r2SCAN+rVV10 predicts that a (101̄0) slab of Rb₂LiCrI₆ (space group P3̄m1, #164) (13.6 Å thick layer) has a valence band maximum below the vacuum level of 5.53 eV.
hybrid DFT (HSE06) gives a (010) thin film of Mg₂BN₂Br (thickness ≈ 10 Å, Al substituted for the outermost B) a valence band maximum below the vacuum level of 5.71 eV.
r2SCAN+SOC predicts that a (110) slab of Cu₂SnS₂Se (space group Cmc2₁, #36) (11.6 Å thick layer) has a valence band maximum below the vacuum level of 5.07 eV.
DFT (PBEsol) predicts that the (010) surface of Rb2CaZn2S4 (space group C2/m) (7.9 Å film) has a valence band maximum below the vacuum level of 4.22 eV.
r2SCAN+rVV10 gives the (010) surface of Na2CN2 (space group C2/m) (4.9 Å film) a valence band maximum below the vacuum level of 4.46 eV.
HSE12 gives a (112̄0) slab of ordered InP₀.₇₅As₀.₂₅ (space group R3m, #160) (4.2 Å thick layer) a valence band maximum below the vacuum level of 5.88 eV.
r2SCAN+D3(BJ) gives the (11-20) surface of CsIrS2 (space group P63/mmc) (9.4 Å film) a valence band maximum below the vacuum level of 2.97 eV.
rVV10 gives a two-dimensional (2D) nanosheet of CdBr₂ (space group P6₃mc, #186) (layer count 2) a valence band maximum below the vacuum level of 7.30 eV.